Task: estimate the r2SCAN result for Mg3ZnO4 in Imm2 (remark: doubtful: two programs disagree under PBEsol).
Answer: mean lattice thermal conductivity at 300 K 24.34 W/(m K) and mean lattice thermal conductivity at 300 K with a single isotope of each element 25.18 W/(m K)